Simulation summary

According to r²SCAN+U, Cr2O5 (P1, triclinic) has a magnetic moment of 0.00 μB/atom.

At the DFT-r2SCAN level, CsBiF6 (Fm-3m, cubic) shows a magnetic moment of 0.00 μB/atom.

At the r²SCAN+rVV10 level, MgGa2Te4 (Pmn21, orthorhombic) shows a magnetic moment of 0.00 μB/atom.

At the r²SCAN+rVV10 level, Zr8CuCd (P4/mmm, tetragonal) shows a magnetic moment of 0.00 μB/atom.

According to DFT-r2SCAN, Na2Cu(OH)4 (P21/c, monoclinic) has a magnetic moment of 0.00 μB/atom.

According to DFT-r2SCAN, LiPd2Cu (P4/mmm) has a magnetic moment of 0.00 μB/atom.

According to DFT-r2SCAN, CuV4S8 (F-43m, cubic) has a magnetic moment of 0.40 μB/atom.

At the DFT-r2SCAN level, KLaTcO4 (C2/m, monoclinic) shows a magnetic moment of 0.00 μB/atom.

At the DFT-PBE level, ErV2Ga4 (I4/mmm) (remark: 4f moments left out) shows a magnetic moment of 0.00 μB/atom.

At the DFT-r2SCAN level, MnV2N3 (P-62m, hexagonal) shows a magnetic moment of 0.32 μB/atom.

At the DFT-PBE level, wurtzite LiBr (P63mc) shows a magnetic moment of 0.00 μB/atom.

At the DFT-r2SCAN level, CaCdS2 (P3m1, trigonal) shows a magnetic moment of 0.00 μB/atom.

According to r²SCAN+rVV10, TeSe (P1, triclinic) has a magnetic moment of 0.00 μB/atom.

According to DFT-r2SCAN, RaZnTe2 (Cmc21, orthorhombic) has a magnetic moment of 0.00 μB/atom.

According to r²SCAN+U, Cr2O3F (P1, triclinic) has a magnetic moment of 0.83 μB/atom.

According to DFT-PBE, NiMnTeO6 (P312, trigonal) has a magnetic moment of 0.00 μB/atom.